First-principles data

* NaIrSe2 [R3m]: PET-OMat-S (machine-learned potential) B_0 55 GPa